{"compound": "Tl3VS4", "space_group": "I-43m", "method": "r²SCAN+rVV10", "formation energy [eV/atom]": -0.72}
{"compound": "YSi2", "space_group": "P6/mmm", "method": "HSEsol", "formation energy [eV/atom]": -0.58}
{"compound": "Ir3Ge7-type Mo3Sb7", "method": "vdW-DF2", "formation energy [eV/atom]": 0.25}
{"compound": "Ca2CuO3", "space_group": "Immm", "method": "r²SCANh", "formation energy [eV/atom]": -2.43}